First-principles data

N_O with added H near the a-HfO2/a-InGa3Zn2O8 interface, in the amorphous InGa3Zn2O8, 0.6 Å away from interface 1 / HSE06 hybrid DFT (remark: one site in one model; a metastable level; the glass itself may hold the carrier; the passivant doesn't stay bonded at the defect; includes a wider rearrangement of the stack; this method missed its lab check) / ε(+4/+3) − E_VBM, a-InGa3Zn2O8: 2.85 eV / ε(+3/+2) − E_VBM, a-InGa3Zn2O8: 2.55 eV